When Ge [Fd-3m] (in shear on (001) along [110], other stresses relaxed) is calculated with DFT-r2SCAN, the τ_true(γ = 21%) is 10.6 GPa, the τ_true(γ = 24.5%) is 11.3 GPa, the τ_true(γ = 26.8%) is 11.4 GPa, the τ_true(γ = 28%) is 11.3 GPa, the τ_true(γ = 29.8%) is 11.1 GPa and the τ_true(γ = 31.5%) is 10.8 GPa. When an ordered substitutional alloy with B occupying 1/8 of the Si sites in Si [Fd-3m] (neutral Si7B cell of symmetry P-43m, in shear on (111) along [11-2], other stresses relaxed) is calculated with DFT-PBEsol, the τ_true(γ = 1.4%) is 0.45 GPa, the τ_true(γ = 3.5%) is 1.11 GPa, the τ_true(γ = 7%) is 2.43 GPa, the τ_true(γ = 10.5%) is 3.80 GPa, the τ_true(γ = 14%) is 5.12 GPa and the τ_true(γ = 17.5%) is 6.04 GPa. When TaN [Fm-3m] (in shear on (001) along [110], other stresses relaxed) is calculated with DFT-PBEsol (remark: in r2SCAN the structure is unstable, or nearly so, even before it's strained), the τ_true(γ = 35%) is 24.3 GPa, the τ_true(γ = 38.5%) is 27.2 GPa, the τ_true(γ = 42%) is 28.3 GPa, the τ_true(γ = 43.8%) is 27.8 GPa and the τ_true(γ = 45.5%) is -2.76 GPa. We ran RPBE on ZrB2 [P6/mmm] (AlB2-type structure, in shear on (10-10) along [0001], other stresses relaxed) and found that its τ_true(γ = 21%) is 41.3 GPa, its τ_true(γ = 24.5%) is 44.8 GPa and its τ_true(γ = 28%) is 46.0 GPa. We ran DFT-PBEsol on Ru [P63/mmc] (under a constant hydrostatic tension of 2 GPa, in shear on (0001) along [1-100], other stresses relaxed, stress and strain counted from the hydrostatic state) and found that its τ_true(γ = 17.5%) is 9.83 GPa. When TiN [Fm-3m] (in shear on (110) along [001], other stresses relaxed) is calculated with DFT-r2SCAN, the τ_true(γ = 21%) is 38.8 GPa, the τ_true(γ = 24.5%) is 45.3 GPa and the τ_true(γ = 28%) is 51.4 GPa. We ran DFT-PBEsol on HfO2 [P21/c] (baddeleyite structure, axes a < b < c, β = 100°, in shear on (011) along [100], other stresses relaxed) and found that its τ_true(γ = 1.4%) is 1.47 GPa, its τ_true(γ = 3.5%) is 3.63 GPa, its τ_true(γ = 7%) is 7.05 GPa, its τ_true(γ = 10.5%) is 10.2 GPa, its τ_true(γ = 12.2%) is 11.6 GPa and its τ_true(γ = 14%) is 12.8 GPa. We ran DFT-PBEsol on SiC [P63mc] (4H polytype, in shear on (11-22) along [-1-123], other stresses relaxed) and found that its τ_true(γ = 21%) is 26.7 GPa, its τ_true(γ = 24.5%) is 28.7 GPa, its τ_true(γ = 28%) is 29.8 GPa, its τ_true(γ = 29.8%) is 30.0 GPa, its τ_true(γ = 31.5%) is 29.8 GPa and its τ_true(γ = 32.4%) is 29.8 GPa. When ZnO [P63mc] (wurtzite structure, in shear on (10-10) along [-12-10], other stresses relaxed) is calculated with DFT-r2SCAN, the τ_true(γ = 1.4%) is 0.58 GPa, the τ_true(γ = 3.5%) is 1.40 GPa, the τ_true(γ = 7%) is 2.77 GPa, the τ_true(γ = 10.5%) is 4.03 GPa, the τ_true(γ = 14%) is 5.15 GPa and the τ_true(γ = 17.5%) is 6.07 GPa. When Ta [Im-3m] (under a constant hydrostatic pressure of 8 GPa, in shear on (112) along [-1-11], other stresses relaxed, stress and strain counted from the hydrostatic state) is calculated with DFT-r2SCAN, the τ_true(γ = 1.4%) is 0.90 GPa, the τ_true(γ = 3.5%) is 2.26 GPa, the τ_true(γ = 7%) is 4.33 GPa, the τ_true(γ = 10.5%) is 5.90 GPa and the τ_true(γ = 14%) is 6.53 GPa. When Ag [Fm-3m] (in shear on (111) along [11-2], other stresses relaxed) is calculated with DFT-r2SCAN (remark: so low a stress is rough, and there may be a later peak), the τ_true(γ = 17.5%) is 1.21 GPa and the τ_true(γ = 21%) is 1.02 GPa. When Au [Fm-3m] (in shear on (110) along [1-10], other stresses relaxed) is calculated with RPBE (remark: so low a stress is rough, and there may be a later peak), the τ_true(γ = 17.5%) is 0.72 GPa, the τ_true(γ = 21%) is 0.66 GPa and the τ_true(γ = 24.5%) is 0.52 GPa. When Si3N4 [P63/m] (β-Si3N4-type structure, in shear on (0001) along [-12-10], other stresses relaxed) is calculated with RPBE, the τ_true(γ = 1.4%) is 1.41 GPa, the τ_true(γ = 3.5%) is 3.51 GPa, the τ_true(γ = 7%) is 6.97 GPa, the τ_true(γ = 10.5%) is 10.4 GPa, the τ_true(γ = 14%) is 13.6 GPa and the τ_true(γ = 17.5%) is 16.8 GPa. When SiO2 [P3121] (α-quartz structure, in shear on (11-20) along [0001], other stresses relaxed) is calculated with RPBE (remark: the indices depend on the axes' setting, which may be turned 180° about c from the usual one), the τ_true(γ = 8.8%) is 3.96 GPa, the τ_true(γ = 10.5%) is 4.96 GPa, the τ_true(γ = 14%) is 7.08 GPa, the τ_true(γ = 17.5%) is 9.24 GPa, the τ_true(γ = 21%) is 11.4 GPa and the τ_true(γ = 24.5%) is 13.7 GPa. We ran DFT-PBEsol on NbLiO3 [R3c] (LiNbO3-type structure, in shear on (0001) along [1-100], other stresses relaxed) and found that its τ_true(γ = 1.4%) is 0.81 GPa, its τ_true(γ = 3.5%) is 1.99 GPa, its τ_true(γ = 7%) is 3.88 GPa, its τ_true(γ = 10.5%) is 5.39 GPa, its τ_true(γ = 12.2%) is 5.85 GPa and its τ_true(γ = 14%) is 6.08 GPa. We ran DFT-r2SCAN on Pt [Fm-3m] (in shear on (001) along [100], other stresses relaxed) (remark: a lower, probably false magnetic state was set aside; so low a stress is rough, and there may be a later peak; sensitive to the electronic smearing) and found that its τ_true(γ = 1.4%) is 0.68 GPa, its τ_true(γ = 2.4%) is 1.09 GPa, its τ_true(γ = 3%) is 1.24 GPa, its τ_true(γ = 3.5%) is 1.34 GPa, its τ_true(γ = 4.4%) is 1.44 GPa and its τ_true(γ = 4.7%) is 1.45 GPa. We ran RPBE on Al [Fm-3m] (in shear on (111) along [1-10], other stresses relaxed) and found that its τ_true(γ = 1.4%) is 0.38 GPa, its τ_true(γ = 3.5%) is 0.94 GPa, its τ_true(γ = 7%) is 1.87 GPa, its τ_true(γ = 10.5%) is 2.59 GPa and its τ_true(γ = 14%) is 3.09 GPa. We ran RPBE on an ordered substitutional alloy with Si occupying 1/8 of the Al sites in AlN [P63mc] (wurtzite structure, neutral Al7SiN8 cell of symmetry P3m1, in shear on (10-10) along [-12-10], other stresses relaxed) and found that its τ_true(γ = 21%) is 16.0 GPa, its τ_true(γ = 24.5%) is 16.7 GPa and its τ_true(γ = 28%) is 16.3 GPa. When Pd [Fm-3m] (in shear on (111) along [1-10], other stresses relaxed) is calculated with DFT-PBEsol, the τ_true(γ = 1.4%) is 0.51 GPa, the τ_true(γ = 3.5%) is 1.21 GPa, the τ_true(γ = 7%) is 1.97 GPa, the τ_true(γ = 10.5%) is 2.33 GPa, the τ_true(γ = 14%) is 2.67 GPa and the τ_true(γ = 16.5%) is 2.84 GPa. We ran DFT-PBEsol on Ni [Fm-3m] (in shear on (110) along [1-10], other stresses relaxed) and found that its τ_true(γ = 19.2%) is 7.43 GPa and its τ_true(γ = 21%) is 7.09 GPa. We ran RPBE on GaAs [F-43m] (in shear on (110) along [001], other stresses relaxed) and found that its τ_true(γ = 21%) is 9.05 GPa, its τ_true(γ = 24.5%) is 9.99 GPa, its τ_true(γ = 28%) is 10.5 GPa and its τ_true(γ = 31.5%) is 10.4 GPa. We ran DFT-r2SCAN on Cu [Fm-3m] (in shear on (110) along [1-10], other stresses relaxed) and found that its τ_true(γ = 1.4%) is 0.40 GPa, its τ_true(γ = 3.5%) is 0.98 GPa, its τ_true(γ = 7%) is 1.79 GPa, its τ_true(γ = 10.5%) is 2.31 GPa, its τ_true(γ = 12.2%) is 2.45 GPa and its τ_true(γ = 14%) is 2.49 GPa. When an ordered substitutional alloy with S occupying 1/8 of the P sites in InP [F-43m] (neutral In8P7S cell of symmetry F-43m, in shear on (111) along [11-2], other stresses relaxed) is calculated with DFT-PBEsol, the τ_true(γ = 21%) is 2.04 GPa, the τ_true(γ = 24.5%) is 2.19 GPa, the τ_true(γ = 28%) is 2.32 GPa, the τ_true(γ = 31.5%) is 2.41 GPa, the τ_true(γ = 35%) is 2.44 GPa and the τ_true(γ = 38.5%) is 2.39 GPa. When La2O3 [P-3m1] (A-type structure, in shear on (11-20) along [0001], other stresses relaxed) is calculated with DFT-r2SCAN (remark: the indices depend on the axes' setting, which may be turned 180° about c from the usual one), the τ_true(γ = 21%) is 5.83 GPa, the τ_true(γ = 24.5%) is 5.98 GPa, the τ_true(γ = 28%) is 6.13 GPa, the τ_true(γ = 31.5%) is 6.23 GPa, the τ_true(γ = 35%) is 6.25 GPa and the τ_true(γ = 36.8%) is 6.18 GPa.